Calculated properties

Crystal  System  Method  Remark  Arrhenius activation energy of molecular desorption (250 °C) [eV]  Log10 of the prefactor of molecular desorption in s⁻¹ (250 °C)  Log10 of the rate constant of molecular desorption in s⁻¹ (150 °C)  Log10 of the rate constant of molecular desorption in s⁻¹ (250 °C)  Log10 of the rate constant of molecular desorption in s⁻¹ (350 °C)  Log10 of the rate constant of molecular desorption in s⁻¹ (450 °C)
amorphous SiO2 with 4.1 OH per nm², carrying the product of O-H* + Ru(dmpd)2 → O-Ru(dmpd)* + Hdmpd  H2 adsorbed, slab cell with a surface area of 1.45 nm²  transition-state theory on r2SCAN+rVV10  not checked against measurements; one patch of a glass that a learned potential made; the precursor's own reaction is doubtful; the slab has a lower form  0.50  15.5  9.6  10.7  11.5  12.0